{"formula": "rock salt GaN with Zn on 25% of the cation sites and Sn on 25% of the cation sites", "case": "stress-free, one quasi-random Ga24Zn12Sn12N48 cell", "xc": "r2SCAN+rVV10", "mean Bader charge of Ga [e]": 1.71, "mean Bader charge of Sn [e]": 2.20, "mean Bader charge of Zn [e]": 1.19, "mean Bader charge of N [e]": -1.70}
{"formula": "Zn/Ge co-doped rocksalt GaN with 12.5% Zn and 12.5% Ge on the cation sites", "case": "zero stress, one Ga36Zn6Ge6N48 special quasirandom structure (SQS)", "xc": "r2SCAN+rVV10", "mean Bader charge of Ga [e]": 1.75, "mean Bader charge of Ge [e]": 2.12, "mean Bader charge of Zn [e]": 1.22, "mean Bader charge of N [e]": -1.73}
{"formula": "Ga:ZrO2 in the antipolar Pbca phase, 6.25 cation% Ga, with compensating V_O on 1.56% of O sites", "case": "coherent with the (001) plane of the polar phase at -2% biaxial strain, in its own most stable orientation, one SQS supercell (Zr30Ga2O63)", "xc": "r2SCAN+rVV10", "mean Bader charge of Ga [e]": 2.00, "mean Bader charge of Zr [e]": 2.68, "mean Bader charge of O [e]": -1.34}
{"formula": "wurtzite GaN with Be on 16.7% of the cation sites and Hf on 16.7% of the cation sites", "case": "stress-free, one quasi-random Ga32Be8Hf8N48 cell", "xc": "r2SCAN+rVV10", "mean Bader charge of Ga [e]": 1.64, "mean Bader charge of Be [e]": 1.73, "mean Bader charge of Hf [e]": 2.33, "mean Bader charge of N [e]": -1.77}
{"formula": "gadolinium-doped GaN, hexagonal BN-like polymorph with planarity enforced, 33.3% cation-site doping", "case": "epitaxially strained to the (0001) plane of the wurtzite phase at +2% biaxial strain, single Ga32Gd16N48 SQS", "xc": "r2SCAN+rVV10", "mean Bader charge of Ga [e]": 1.61, "mean Bader charge of Gd [e]": 1.89, "mean Bader charge of N [e]": -1.71}